Computed values

[r²SCAN] SnInAg₁₄ [P4/mmm], neutral Ar interstitial (Arᵢ), calculated in a cell of 32 atoms: displacement d_max of the most displaced host atom = 0.827 Å
[r²SCAN] HfZrTi2N4 [R-3m], neutral H interstitial, 32-atom cell: displacement d_max of the most displaced host atom = 0.117 Å
[r²SCAN] ordered Mg₀.₂Cd₀.₄Hg₀.₄Te [Cm], neutral native Hg interstitial (Hgᵢ), calculated in a cell of 30 atoms: displacement d_max of the most displaced host atom = 0.305 Å
[HSE] La₃SbO₇ [Cmcm], neutral native O interstitial (Oᵢ), calculated in a cell of 44 atoms: displacement d_max of the most displaced host atom = 0.745 Å
[r²SCAN] ZnCs₂S₂ [Ibam], neutral He interstitial (Heᵢ), calculated in a cell of 30 atoms: displacement d_max of the most displaced host atom = 0.060 Å
[r²SCAN] Al₉LaCa₂ [C2/m], neutral native La interstitial (Laᵢ), calculated in a cell of 36 atoms: displacement d_max of the most displaced host atom = 1.314 Å
[r²SCAN] Zn₆PbBeS₈ [Cm], neutral S monovacancy (V_S) (site 3 of 8), calculated in a cell of 32 atoms: displacement d_max of the most displaced host atom = 0.721 Å
[r²SCAN] Hg2AsCl2 [C2/m], neutral As interstitial, 40-atom cell: displacement d_max of the most displaced host atom = 1.646 Å
[r²SCAN] Cs₂TeOF₄ [Cmcm], neutral native O interstitial (Oᵢ), calculated in a cell of 32 atoms: displacement d_max of the most displaced host atom = 0.282 Å
[r²SCAN] In₂PdPt₂Zr₃Mg [Cm], neutral native Zr interstitial (Zrᵢ), calculated in a cell of 27 atoms: displacement d_max of the most displaced host atom = 1.101 Å
[r²SCAN] Ga₃Sr₄Ge [Pmm2], neutral Ga antisite on the Ge site (Ga_Ge), calculated in a cell of 32 atoms: displacement d_max of the most displaced host atom = 0.046 Å
[r²SCAN] HfZr2Ti3N6 [P2/m], neutral C interstitial, 24-atom cell: displacement d_max of the most displaced host atom = 0.743 Å